DFT results

Task: estimate the hybrid DFT (HSE06) result for the (100) surface of TiRh2Si (I4/mmm) (7.8 Å film) (remark: doubtful: it includes the strain energy of another functional's geometry).
Answer: surface energy σ 2.47 J m⁻²